First-principles data

Within HSE06, ordered Hf₀.₂₅Zr₀.₂₅Ti₀.₅O₂ in P4̄2m is found to have a photon energy at which the absorption coefficient reaches 10 μm⁻¹ of 4.192 eV, a R(589 nm) of 15.69 %, a 589 nm refractive index of 2.312, an optical extinction coefficient at a wavelength of 589 nm of 0.000, a 193 nm refractive index of 2.636 and an optical extinction coefficient at a wavelength of 193 nm of 1.045.
SrTaNO2 in Pmc21 was studied in TASK, where its photon energy at which the absorption coefficient reaches 10 μm⁻¹ equals 3.625 eV, its R(589 nm) equals 17.83 %, its 589 nm refractive index equals 2.461, its optical extinction coefficient at a wavelength of 589 nm equals 0.008, its 193 nm refractive index equals 2.270 and its optical extinction coefficient at a wavelength of 193 nm equals 1.048.
Within PBEsol, hexagonal MoSi₂ is found to have a photon energy at which the absorption coefficient reaches 10 μm⁻¹ of 1.203 eV, a R(589 nm) of 55.11 %, a 589 nm refractive index of 5.016, a 193 nm refractive index of 2.158 and an optical extinction coefficient at a wavelength of 193 nm of 3.692. In experiments on MoSi2 (C11b, I4/mmm), the refractive index is 4.734 (single crystal, at 590.4 nm, in the basal plane, ellipsometry).
Within r²SCAN+D3(BJ), ordered W₀.₂₅Mo₀.₇₅S₀.₅Se₁.₅ in P3m1 is found to have a photon energy at which the absorption coefficient reaches 10 μm⁻¹ of 1.856 eV, a R(589 nm) of 42.08 %, a 589 nm refractive index of 4.572, an optical extinction coefficient at a wavelength of 589 nm of 0.726, a 193 nm refractive index of 1.553 and an optical extinction coefficient at a wavelength of 193 nm of 2.381.
Within r2SCAN, layered hexagonal MgMoN₂ ([112̄0], [0001] shear strain component = +1.5%) is found to have a photon energy at which the absorption coefficient reaches 10 μm⁻¹ of 2.236 eV, a R(589 nm) of 37.40 %, a 589 nm refractive index of 4.129, an optical extinction coefficient at a wavelength of 589 nm of 0.275, a 193 nm refractive index of 2.426 and an optical extinction coefficient at a wavelength of 193 nm of 2.078.
Within HSE06, In4AlP3As2 in Imm2 is found to have a photon energy at which the absorption coefficient reaches 10 μm⁻¹ of 2.547 eV, a R(589 nm) of 30.98 %, a 589 nm refractive index of 3.494, an optical extinction coefficient at a wavelength of 589 nm of 0.233, a 193 nm refractive index of 1.634 and an optical extinction coefficient at a wavelength of 193 nm of 2.645.
Within HSE06, the gold thallium iodide AuTlI₄ in C2/m (under 1 GPa pressure) is found to have a photon energy at which the absorption coefficient reaches 10 μm⁻¹ of 1.745 eV, a R(589 nm) of 32.62 %, a 589 nm refractive index of 2.858, an optical extinction coefficient at a wavelength of 589 nm of 1.442, a 193 nm refractive index of 1.689 and an optical extinction coefficient at a wavelength of 193 nm of 1.724.
Within HSE06, ordered Hg₀.₁₂₅Cd₀.₈₇₅S₀.₇₅Se₀.₂₅ in P3m1 is found to have a photon energy at which the absorption coefficient reaches 10 μm⁻¹ of 3.092 eV, a R(589 nm) of 18.97 %, a 589 nm refractive index of 2.517, an optical extinction coefficient at a wavelength of 589 nm of 0.236, a 193 nm refractive index of 2.601 and an optical extinction coefficient at a wavelength of 193 nm of 1.415.
Ge2SiN4 in I-42d (+2% uniaxial strain along [001], other dimensions held) was studied in r2SCAN, where its photon energy at which the absorption coefficient reaches 10 μm⁻¹ equals 4.712 eV, its R(589 nm) equals 15.40 %, its 589 nm refractive index equals 2.292, its optical extinction coefficient at a wavelength of 589 nm equals 0.000, its 193 nm refractive index equals 2.701 and its optical extinction coefficient at a wavelength of 193 nm equals 0.765.
Al₈N₂AsP₃Sb₂ in C2 was studied in r²SCANh, where its photon energy at which the absorption coefficient reaches 10 μm⁻¹ equals 2.722 eV, its R(589 nm) equals 28.58 %, its 589 nm refractive index equals 3.297, its optical extinction coefficient at a wavelength of 589 nm equals 0.003, its 193 nm refractive index equals 1.984 and its optical extinction coefficient at a wavelength of 193 nm equals 2.661.
Within HSE06, the sodium calcium phosphide NaCaP in F4̄3m is found to have a photon energy at which the absorption coefficient reaches 10 μm⁻¹ of 2.914 eV, a R(589 nm) of 19.34 %, a 589 nm refractive index of 2.570, an optical extinction coefficient at a wavelength of 589 nm of 0.000, a 193 nm refractive index of 1.483 and an optical extinction coefficient at a wavelength of 193 nm of 1.449.
BaPbAl₄Se₄Te₄ in C222 (using the BaCaAl₄Se₄Te₄ cell parameters) was studied in r2SCAN, where its photon energy at which the absorption coefficient reaches 10 μm⁻¹ equals 2.860 eV, its R(589 nm) equals 24.99 %, its 589 nm refractive index equals 2.999, its optical extinction coefficient at a wavelength of 589 nm equals 0.000, its 193 nm refractive index equals 1.840 and its optical extinction coefficient at a wavelength of 193 nm equals 2.066.
Within B1WC, ordered Hg₀.₇₅Zn₀.₂₅S₀.₅Se₀.₅ in Cmm2 is found to have a photon energy at which the absorption coefficient reaches 10 μm⁻¹ of 2.196 eV, a R(589 nm) of 25.51 %, a 589 nm refractive index of 2.976, an optical extinction coefficient at a wavelength of 589 nm of 0.416, a 193 nm refractive index of 2.130 and an optical extinction coefficient at a wavelength of 193 nm of 1.582.
Hf2N2Se in P-3m1 was studied in HSE06, where its photon energy at which the absorption coefficient reaches 10 μm⁻¹ equals 3.552 eV, its R(589 nm) equals 24.15 %, its 589 nm refractive index equals 2.932, its optical extinction coefficient at a wavelength of 589 nm equals 0.000, its 193 nm refractive index equals 2.540 and its optical extinction coefficient at a wavelength of 193 nm equals 1.998.
the strontium yttrium oxide Sr₂Y₂O₅ in P4/mmm was studied in r2SCAN, where its photon energy at which the absorption coefficient reaches 10 μm⁻¹ equals 4.658 eV, its R(589 nm) equals 11.17 %, its 589 nm refractive index equals 2.004, its optical extinction coefficient at a wavelength of 589 nm equals 0.000, its 193 nm refractive index equals 2.130 and its optical extinction coefficient at a wavelength of 193 nm equals 1.149.
ordered Sn₀.₅Ge₀.₅O₂ in I4̄ was studied in r2SCAN, where its photon energy at which the absorption coefficient reaches 10 μm⁻¹ equals 4.138 eV, its R(589 nm) equals 6.926 %, its 589 nm refractive index equals 1.714, its optical extinction coefficient at a wavelength of 589 nm equals 0.000, its 193 nm refractive index equals 1.346 and its optical extinction coefficient at a wavelength of 193 nm equals 0.276.
double perovskite Sr₂AlTaO₆ in Fm3̄m (+1% uniaxial deformation along [110]) was studied in r2SCAN, where its photon energy at which the absorption coefficient reaches 10 μm⁻¹ equals 4.853 eV, its R(589 nm) equals 12.64 %, its 589 nm refractive index equals 2.103, its optical extinction coefficient at a wavelength of 589 nm equals 0.000, its 193 nm refractive index equals 1.638 and its optical extinction coefficient at a wavelength of 193 nm equals 0.816.
Zn2Cd2S2SeTe in Fmm2 was studied in r2SCAN, where its photon energy at which the absorption coefficient reaches 10 μm⁻¹ equals 2.971 eV, its R(589 nm) equals 22.04 %, its 589 nm refractive index equals 2.757, its optical extinction coefficient at a wavelength of 589 nm equals 0.175, its 193 nm refractive index equals 1.897 and its optical extinction coefficient at a wavelength of 193 nm equals 1.960.
Within r2SCAN, Cu3AsS4 in I-42m (at 1.5 GPa) is found to have a photon energy at which the absorption coefficient reaches 10 μm⁻¹ of 0.828 eV, a R(589 nm) of 29.41 %, a 589 nm refractive index of 3.138, an optical extinction coefficient at a wavelength of 589 nm of 0.812, a 193 nm refractive index of 2.346 and an optical extinction coefficient at a wavelength of 193 nm of 1.288. As measured, Cu3AsS4 (enargite, Pmn21) at ambient pressure has a refractive index of 3.12 (greatest principal value).
SiC in P3m1 (+0.75% shear strain between [11-20] and [0001]) was studied in HSE06, where its photon energy at which the absorption coefficient reaches 10 μm⁻¹ equals 5.714 eV, its R(589 nm) equals 18.41 %, its 589 nm refractive index equals 2.503, its optical extinction coefficient at a wavelength of 589 nm equals 0.000, its 193 nm refractive index equals 3.618 and its optical extinction coefficient at a wavelength of 193 nm equals 0.527. As measured, unstrained SiC (6H, P63mc) has a refractive index of 2.655.
Within r²SCAN+rVV10, the mercury molybdenum fluoride HgMoF₆ in Fm3̄m is found to have a photon energy at which the absorption coefficient reaches 10 μm⁻¹ of 4.615 eV, a R(589 nm) of 4.381 %, a 589 nm refractive index of 1.529, an optical extinction coefficient at a wavelength of 589 nm of 0.000, a 193 nm refractive index of 1.155 and an optical extinction coefficient at a wavelength of 193 nm of 0.588.
Within HSE06, PbAl2SnO6 in Amm2 is found to have a photon energy at which the absorption coefficient reaches 10 μm⁻¹ of 3.893 eV, a R(589 nm) of 13.32 %, a 589 nm refractive index of 2.150, an optical extinction coefficient at a wavelength of 589 nm of 0.000, a 193 nm refractive index of 2.373 and an optical extinction coefficient at a wavelength of 193 nm of 0.832.
Within HSEsol, Cd₂PbSe₂Te in P3m1 (using the Cd₂HgSe₂Te cell parameters) is found to have a photon energy at which the absorption coefficient reaches 10 μm⁻¹ of 2.215 eV, a R(589 nm) of 27.94 %, a 589 nm refractive index of 3.184, an optical extinction coefficient at a wavelength of 589 nm of 0.411, a 193 nm refractive index of 1.465 and an optical extinction coefficient at a wavelength of 193 nm of 1.799.
the barium scandium oxide Ba₂Sc₂O₅ in Pbam was studied in HSE06, where its photon energy at which the absorption coefficient reaches 10 μm⁻¹ equals 5.952 eV, its R(589 nm) equals 10.37 %, its 589 nm refractive index equals 1.950, its optical extinction coefficient at a wavelength of 589 nm equals 0.000, its 193 nm refractive index equals 2.604 and its optical extinction coefficient at a wavelength of 193 nm equals 0.293.